DFT results

HSE06 gives a titanium–zirconium defect pair (Ti<sub>Hf</sub>–Zr<sub>Hf</sub>) in o-HfO<sub>2</sub> (No. 29) (charge -1, spin 1/2, about C1 symmetry, nucleus: Hf with 7 O at 2.05 to 2.26 Å, 3.54 Å from the atom with the most spin) (remark: the electron may be partly the host's own) a net spin on the atom (in its Voronoi cell) of 0.000 electrons.
DD-PBE0 on HSE06 geometries gives osmium replacing tin (Os<sub>Sn</sub>) in rutile SnO<sub>2</sub> (No. 136) (charge +1, spin 3/2, about D2h symmetry, nucleus: Sn with 6 O at 2.05 to 2.12 Å, 3.72 Å from the atom with the most spin, mean of 4 alike) a net spin on the atom (in its Voronoi cell) of 0.003 electrons.
r²SCAN on HSE06 geometries predicts that Au on Si's site next to Bi on Si's site in diamond cubic Si (Fd-3m) (charge -1, spin 1/2, about C1 symmetry, nucleus: Bi with 3 Si at 2.62 Å and 1 Au at 2.78 Å, part of the defect, 3.81 Å from the atom with the most spin) has a net spin on the atom (in its Voronoi cell) of 0.005 electrons.
PBEsol on HSE06 geometries gives a nitrogen–silicon defect pair (N<sub>O</sub>–Si<sub>Ge</sub>) in rutile GeO<sub>2</sub> (charge 0, spin 1/2, about C2v symmetry, nucleus: Si with 5 O at 1.80 to 1.81 Å and 1 N at 1.89 Å, part of the defect, 1.89 Å from the atom with the most spin) a net spin on the atom (in its Voronoi cell) of -0.007 electrons.
PBEsol on HSE06 geometries gives palladium replacing gallium (Pd<sub>Ga</sub>) in ZB GaAs (charge -1, spin 1, about C3v symmetry, nucleus: As with 4 Ga at 2.44 to 2.45 Å, 6.25 Å from the atom with the most spin, mean of 3 alike) (remark: the ground state is unsure; sensitive to the k-mesh) a net spin on the atom (in its Voronoi cell) of 0.016 electrons.
r²SCAN on HSE06 geometries predicts that cobalt at an interstitial site (Co<sub>i</sub>) in zinc-blende Si<sub>0.5</sub>Ge<sub>0.5</sub> (an ordered alloy, charge 0, spin 3/2, about Td symmetry, nucleus: Si with 4 Ge at 2.40 Å, 4.61 Å from the atom with the most spin, mean of 12 alike) has a net spin on the atom (in its Voronoi cell) of 0.022 electrons.
r²SCAN on HSE06 geometries predicts that a nitrogen–nitrogen defect pair (N<sub>O</sub>–N<sub>O</sub>) in hexagonal La<sub>2</sub>O<sub>3</sub> (charge +2, spin 1, on the O site with 6 La at a mean 2.73 Å and the O site with 4 La at a mean 2.39 Å, about Cs symmetry, nucleus: O with 4 La at 2.36 to 2.42 Å, 3.15 Å from the atom with the most spin, mean of 2 alike) has a net spin on the atom (in its Voronoi cell) of 0.016 electrons.
DD-PBE0 on HSE06 geometries gives a sulfur–tin defect pair (S<sub>O</sub>–Sn<sub>Si</sub>) in alpha-quartz SiO<sub>2</sub> (No. 154) (charge -1, spin 1/2, about C1 symmetry, nucleus: Si with 4 O at 1.57 to 1.63 Å, 3.37 Å from the atom with the most spin) a net spin on the atom (in its Voronoi cell) of 0.001 electrons.
HSE06 predicts that a boron–hydrogen defect pair (B<sub>Si</sub>–H<sub>i</sub>) in zircon-type HfSiO<sub>4</sub> (charge +1, spin 1/2, about C1 symmetry, nucleus: Hf with 8 O at 2.05 to 2.33 Å, 2.33 Å from the atom with the most spin) has a net spin on the atom (in its Voronoi cell) of -0.007 electrons, a net p spin on the atom (in its PAW sphere) of -0.001 electrons and a net d spin on the atom (in its PAW sphere) of -0.006 electrons.
PBEsol on HSE06 geometries predicts that Hf on Al's site next to Li on Al's site in wurtzite AlN (P63mc) (charge +1, spin 1, about Cs symmetry, nucleus: Hf with 5 N at 1.99 to 2.82 Å, part of the defect, 4.43 Å from the atom with the most spin) has a net spin on the atom (in its Voronoi cell) of 0.008 electrons.
HSE06 predicts that an iron–lithium defect pair (Fe<sub>Ga</sub>–Li<sub>Ga</sub>) in beta-Ga<sub>2</sub>O<sub>3</sub> (No. 12) (charge 0, spin 5/2, on the Ga site with 4 O at a mean 1.84 Å and the Ga site with 6 O at a mean 2.00 Å, about C1 symmetry, nucleus: Fe with 6 O at 1.73 to 2.11 Å, part of the defect and with the most spin) has a net spin on the atom (in its Voronoi cell) of 3.556 electrons, a net s spin on the atom (in its PAW sphere) of 0.013 electrons, a net p spin on the atom (in its PAW sphere) of 0.023 electrons and a net d spin on the atom (in its PAW sphere) of 3.489 electrons.
r²SCAN on HSE06 geometries predicts that a gallium–gallium defect pair (Ga<sub>Si</sub>–Ga<sub>Si</sub>) in 4H-SiC (4H polytype, charge -1, spin 1/2, on the hexagonal site of Si and the hexagonal site of Si, about Cs symmetry, nucleus: Si with 4 C at 1.83 to 1.89 Å, 1.83 Å from the atom with the most spin) has a net spin on the atom (in its Voronoi cell) of 0.001 electrons.
DD-PBE0 on HSE06 geometries gives Nb on Zr's site next to interstitial H in monoclinic ZrO2 (P21/c) (charge +1, spin 1/2, about C1 symmetry, nucleus: Zr with 7 O at 2.05 to 2.26 Å, 3.41 Å from the atom with the most spin) a net spin on the atom (in its Voronoi cell) of 0.008 electrons.
r²SCAN on HSE06 geometries predicts that ruthenium replacing titanium (Ru<sub>Ti</sub>) in tetragonal SrTiO<sub>3</sub> (No. 140) (charge 0, spin 1, about C1 symmetry, nucleus: Ti with 6 O at 1.87 to 2.04 Å, 3.92 Å from the atom with the most spin) (remark: some of the distortion may be the host's own) has a net spin on the atom (in its Voronoi cell) of 0.011 electrons.
HSE06 predicts that C on Si's site next to Ti on Si's site in beta-Si3N4 (P63/m) (charge -3, spin 1/2, about C1 symmetry, nucleus: Ti with 4 N at 1.91 to 2.07 Å, part of the defect and with the most spin) has a net spin on the atom (in its Voronoi cell) of 0.907 electrons, a net s spin on the atom (in its PAW sphere) of 0.006 electrons, a net p spin on the atom (in its PAW sphere) of 0.005 electrons and a net d spin on the atom (in its PAW sphere) of 0.859 electrons.
HSE06 predicts that an aluminum–nitrogen defect pair (Al<sub>Y</sub>–N<sub>O</sub>) in cubic Y<sub>2</sub>O<sub>3</sub> (No. 206) (charge +2, spin 1/2, on the Y site with 6 O at a mean 2.28 Å, about C1 symmetry, nucleus: Y with 6 O at 2.19 to 2.44 Å, 3.35 Å from the atom with the most spin) has a net spin on the atom (in its Voronoi cell) of 0.006 electrons, a net s spin on the atom (in its PAW sphere) of 0.001 electrons, a net p spin on the atom (in its PAW sphere) of 0.004 electrons, a net d spin on the atom (in its PAW sphere) of 0.005 electrons and a net f spin on the atom (in its PAW sphere) of 0.001 electrons.